DFT results

We ran HSE06 on Cs5NpO5 (space group C2/m) and found that its theoretical energy gap is 0.00 eV.

When Y2Sc2Si2O (space group I4/mmm) is calculated with r2SCAN, the theoretical energy gap is 0.00 eV.